At the r²SCAN molecular dynamics level, one impact of a neutral 14.3 eV Xe atom on bare Pt(111) (incident at 45° from the normal, on a line that passes 1.40 Å from Pt at the top and 1.12 Å from Pt at the top, slab at 0 K, depths below the host's highest atom, negative above it) (remark: one trajectory, not a mean) shows a slab kinetic energy at 1.3 fs of 0.00 eV, a slab kinetic energy at 16.5 fs of 0.00 eV, a slab kinetic energy at 30.6 fs of 0.00 eV, a slab kinetic energy at 44.8 fs of 0.00 eV, a slab kinetic energy at 59 fs of 0.01 eV and a slab kinetic energy at 73.7 fs of 0.06 eV.

According to r²SCAN molecular dynamics, one impact of a neutral 30 eV Ar atom on (0001) surface of graphite (incident along the normal, on a line that passes 0.08 Å from C at the top and 1.36 Å from C at the top, slab at 0 K, depths below the host's highest atom, negative above it) (remark: one trajectory, not a mean) has a slab kinetic energy at 69 fs of 10.90 eV, a slab kinetic energy at 82.2 fs of 10.91 eV, a slab kinetic energy at 93.3 fs of 10.58 eV and a slab kinetic energy at 135.7 fs of 7.66 eV.

At the r²SCAN molecular dynamics level, one impact of a neutral 15 eV Ar atom on rearranged form of amorphous SiO2 with F (incident along the normal, aimed at a point 0.1 Å from the middle of the widest gap between the top atoms, on a line that passes 1.84 Å from F 0.5 Å below the top and 1.56 Å from O 1.2 Å below the top, slab at 0 K, depths below the host's highest atom, negative above it) (remark: the total energy wasn't well conserved; one trajectory, not a mean; a learned potential made the glass) shows a slab kinetic energy at 53 fs of 1.83 eV, a slab kinetic energy at 63 fs of 2.05 eV, a slab kinetic energy at 72.7 fs of 4.01 eV, a slab kinetic energy at 133.5 fs of 4.64 eV, a slab kinetic energy at 234.5 fs of 5.58 eV and a slab kinetic energy at 354.5 fs of 5.48 eV.

According to r²SCAN molecular dynamics, one impact of a neutral 50 eV Ar atom on clean W(110) (incident along the normal, aimed at a point 0.1 Å from the highest W atom, on a line that passes 0.10 Å from W at the top and 1.48 Å from W 2.1 Å below the top, slab at 0 K, depths below the host's highest atom, negative above it) (remark: one trajectory, not a mean) has a slab kinetic energy at 0.8 fs of 0.00 eV, a slab kinetic energy at 5 fs of 0.00 eV, a slab kinetic energy at 9.2 fs of 0.00 eV, a slab kinetic energy at 13.4 fs of 0.00 eV, a slab kinetic energy at 17.7 fs of 0.10 eV and a slab kinetic energy at 21.8 fs of 5.44 eV.

At the r²SCAN molecular dynamics level, one impact of a neutral 50 eV Ar atom on bare Si(100), with buckled dimers (p(2×2)) (incident at 55° from the normal, on a line that passes 0.80 Å from Si at the top and 1.31 Å from Si 1.4 Å below the top, slab at 0 K, depths below the host's highest atom, negative above it) (remark: one trajectory, not a mean) shows a slab kinetic energy at 0.8 fs of 0.00 eV, a slab kinetic energy at 5 fs of 0.00 eV, a slab kinetic energy at 9.2 fs of 0.01 eV, a slab kinetic energy at 13.5 fs of 0.13 eV, a slab kinetic energy at 18 fs of 2.95 eV and a slab kinetic energy at 19 fs of 5.38 eV.

At the r²SCAN molecular dynamics level, one impact of a neutral 25 eV H atom on fluorinated monoclinic HfO2(-111), with 18.3 F per nm² (incident along the normal, aimed at a point 0.1 Å from the highest Hf atom, on a line that passes 0.54 Å from F 1.8 Å above the top and 0.10 Å from Hf at the top, slab at 0 K, depths below the host's highest atom, negative above it) (remark: one trajectory, not a mean) shows a slab kinetic energy at 5.9 fs of 0.74 eV, a slab kinetic energy at 6.9 fs of 0.78 eV, a slab kinetic energy at 7.9 fs of 1.08 eV, a slab kinetic energy at 9 fs of 2.26 eV, a slab kinetic energy at 11.9 fs of 2.18 eV and a slab kinetic energy at 13.9 fs of 2.04 eV.

According to r²SCAN molecular dynamics, one impact of a neutral 25 eV H atom on monolayer of MoS2 (incident along the normal, on a line that passes 1.44 Å from S at the top and 1.89 Å from S at the top, slab at 0 K, depths below the host's highest atom, negative above it) (remark: one trajectory, not a mean) has a slab kinetic energy at 54.7 fs of 0.02 eV.

According to r²SCAN molecular dynamics, one impact of a neutral 25 eV Ar atom on clean Cu(111) (incident along the normal, on a line that passes 0.71 Å from Cu at the top and 1.90 Å from Cu at the top, slab at 0 K, depths below the host's highest atom, negative above it) (remark: one trajectory, not a mean) has a slab kinetic energy at 1.2 fs of 0.00 eV, a slab kinetic energy at 7.1 fs of 0.00 eV, a slab kinetic energy at 13 fs of 0.00 eV, a slab kinetic energy at 19 fs of 0.01 eV, a slab kinetic energy at 25.4 fs of 0.58 eV and a slab kinetic energy at 28.6 fs of 3.60 eV.

According to r²SCAN molecular dynamics, one impact of a neutral 25 eV F atom on clean Mo(110) (incident along the normal, aimed at a point 0.1 Å from the highest Mo atom, on a line that passes 0.10 Å from Mo at the top and 1.47 Å from Mo 2.1 Å below the top, slab at 0 K, depths below the host's highest atom, negative above it) (remark: one trajectory, not a mean) has a slab kinetic energy at 0.5 fs of 0.00 eV, a slab kinetic energy at 4.3 fs of 0.00 eV, a slab kinetic energy at 7.9 fs of 0.01 eV, a slab kinetic energy at 12.8 fs of 2.43 eV, a slab kinetic energy at 19.7 fs of 13.21 eV and a slab kinetic energy at 24.8 fs of 11.38 eV.

At the r²SCAN molecular dynamics level, one impact of a neutral 25 eV Ar atom on amorphous Si₃N₄ with NH₂ and NH (rearranged configuration) (incident along the normal, on a line that passes 1.32 Å from N 3.1 Å below the top and 1.86 Å from N 2.8 Å below the top, slab at 0 K, depths below the host's highest atom, negative above it) (remark: one trajectory, not a mean; a learned potential made the glass) shows a slab kinetic energy at 35.3 fs of 6.09 eV, a slab kinetic energy at 53.1 fs of 9.29 eV, a slab kinetic energy at 82.7 fs of 9.46 eV, a slab kinetic energy at 112.5 fs of 7.49 eV, a slab kinetic energy at 143.8 fs of 7.91 eV and a slab kinetic energy at 175 fs of 7.06 eV.

According to r²SCAN molecular dynamics, one impact of a neutral 35 eV Ar atom on pristine (100) facet of MgO (incident along the normal, on a line that passes 1.09 Å from O at the top and 1.11 Å from Mg at the top, slab at 0 K, depths below the host's highest atom, negative above it) (remark: the total energy wasn't well conserved; one trajectory, not a mean) has a slab kinetic energy at 0.7 fs of 0.00 eV, a slab kinetic energy at 5.5 fs of 0.00 eV, a slab kinetic energy at 10.4 fs of 0.00 eV, a slab kinetic energy at 15.2 fs of 0.02 eV, a slab kinetic energy at 20.3 fs of 0.58 eV and a slab kinetic energy at 24.6 fs of 4.95 eV.